{"compound": "rhombohedral Al5GaN5P", "space_group": "R3", "system": "As incorporated on the N sublattice (site 2 of 3), 1 of 10 replaced", "method": "hybrid DFT (HSE06)", "calculated widest gap near the Fermi level [eV]": 2.072, "calculated gap between filled and empty levels [eV]": 2.072}